When TiMo4Cr3N8 in P3m1 (under an applied pressure of 2 GPa) is calculated with r2SCAN, the change in cell volume is -0.561 %.

We ran LDA on BaSr2Co3O6 in C2 and found that its lattice parameter a is 9.608 angstrom, its b-axis length is 5.492 angstrom, its lattice constant c is 6.512 angstrom, its density is 5.658 g/cm3, its ⟨d_NN⟩ is 2.005 angstrom and its angle β between the conventional lattice vectors a and c is 90.88 °.

When monoclinic GaAlO3 in C2/m (+1.6% uniaxial strain along [100]) is calculated with CHGNet 0.3.0+D3(BJ) (machine-learned potential), the atomic volume is 10.3 A^3/atom.

We ran PBEsol on a sheet of VSnSe4 (uniaxial ΔL/L_0 = +0.5% along the in-plane direction orthogonal to a shortest lattice vector) and found that its lattice parameter a is 3.475 angstrom, its b-axis length is 6.598 angstrom, its ⟨d_NN⟩ is 2.526 angstrom, its height difference Δz between the highest and lowest atoms is 3.112 angstrom, its smallest first-neighbour distance of selenium is 2.476 angstrom and its longest Se–neighbour distance in the first coordination sphere is 2.724 angstrom.

When AuCuPdSn in P3m1 is calculated with SevenNet-l3i5 (machine-learned potential) (remark: without LO-TO splitting), the highest optical phonon frequency at Γ is 225 cm-1.

When TiW3 in Ama2 is calculated with EAM (force field), the atomic volume is 17.1 A^3/atom.

When MnZnF4 in I41/a is calculated with PBE (remark: not the ground state), the density is 4.452 g/cm3, the ⟨d_NN⟩ is 1.998 angstrom, the lattice parameter a is 5.161 angstrom, the lattice constant c is 10.99 angstrom and the average Mn-site bond length (8 nearest neighbors) is 2.294 angstrom.

When Si in Cmcm is calculated with rev-vdW-DF2 (remark: doubtful: the k-mesh, or the interpolation on it, may be too coarse), the mean density of states in a window of roughly ±0.4 eV centred on E_F is 0.389 states/eV per atom.